Simulation summary

Within transition-state theory on r2SCAN+rVV10, the reaction O-H* + SiF4 → O-SiF3* + HF (first ligand exchange) on OH-terminated α-cristobalite SiO2(101) with 4.9 OH nm⁻² as single silanols (1.63 nm² cell) (remark: this method missed its lab check on barriers) is found to have a log10 of the barrier-crossing rate in s⁻¹ per vacant site from the gas phase at 100 °C and 1 Torr of -5.3, a log10 of the barrier-crossing rate in s⁻¹ per vacant site from the gas phase at 200 °C and 1 Torr of -4.1, a log10 of the barrier-crossing rate in s⁻¹ per vacant site from the gas phase at 300 °C and 1 Torr of -3.3, a log10 of the barrier-crossing rate in s⁻¹ per vacant site from the gas phase at 400 °C and 1 Torr of -2.7, a common logarithm of the rate coefficient in s⁻¹ for reaction from the adsorbed state at T = 100 °C of 1.3 and a common logarithm of the rate coefficient in s⁻¹ for reaction from the adsorbed state at T = 200 °C of 3.3. Within transition-state theory on HSE06-D3(BJ)//r2SCAN+rVV10, the reaction GeCl2(g) + Cl* → GeCl3* (insertion in a surface bond) at a surface Ge atom on (2×1) phase of Cl-covered Ge(001) (2.56 nm² cell) (remark: not checked against measurements) is found to have a log10 r (r in s⁻¹ per free site), from the gas phase at 1 Torr and 300 °C of -0.7, a log10 r (r in s⁻¹ per free site), from the gas phase at 1 Torr and 400 °C of -0.5, a log10 r (r in s⁻¹ per free site), from the gas phase at 1 Torr and 500 °C of -0.2, a log10 of the rate coefficient in s⁻¹ for crossing the barrier out of the adsorbed state at 300 °C of 7.0, a log10 of the rate coefficient in s⁻¹ for crossing the barrier out of the adsorbed state at 400 °C of 7.7 and a log10 of the rate coefficient in s⁻¹ for crossing the barrier out of the adsorbed state at 500 °C of 8.3.